First-principles data

PBE+D3(BJ) predicts that a freestanding sheet of BiSb3Se3Te3 (uniaxial ΔL/L_0 = +1% along the in-plane direction orthogonal to a shortest lattice vector) has a strain energy per atom of 0.558 meV per atom and a 2D uniaxial stress σ (positive in tension) of 0.592 N/m.
PBEsol gives gallium dichloride (GaCl2) [Pnna] ((001) in-plane biaxial strain of -1.5%) a strain energy per atom of 1.145 meV per atom and a mean biaxial stress (tension positive) of -0.510 GPa.
PET-OMat-S (machine-learned potential) predicts that RuCo2NiSi8 [R3m] (+2.25% equibiaxial strain in (0001), other strain components zero) has a strain energy per atom of 12.14 meV per atom and a mean biaxial stress (tension positive) of 6.544 GPa.
r²SCAN gives CdZn2O3 [Imm2] ((001) in-plane biaxial strain of -0.75%) a strain energy per atom of 0.354 meV per atom and a mean biaxial stress (tension positive) of -0.588 GPa.
MACE-MPA-0 (machine-learned potential) predicts that Ta3Al5 [Pmmm] (-1.2% biaxial strain in the (010) plane) has a strain energy per atom of 3.399 meV per atom and a mean biaxial stress (tension positive) of -2.913 GPa.
PET-OMat-S (machine-learned potential) gives FePtAs [P-62m] ((0001) in-plane biaxial strain of -3.6%) a strain energy per atom of 21.93 meV per atom and a mean biaxial stress (tension positive) of -4.376 GPa.
r2SCAN+D3(BJ) predicts that In3GaSe3S [P3m1] ((0001) in-plane biaxial strain of +1%) has a strain energy per atom of 1.590 meV per atom and a mean biaxial stress (tension positive) of 0.914 GPa.
PBEsol+D3(BJ) gives Bi3SbTe6 [Pm] (+3% equibiaxial strain in (001), other strain components zero) (remark: doubtful: it includes the strain energy of another functional's geometry) a strain energy per atom of 42.77 meV per atom.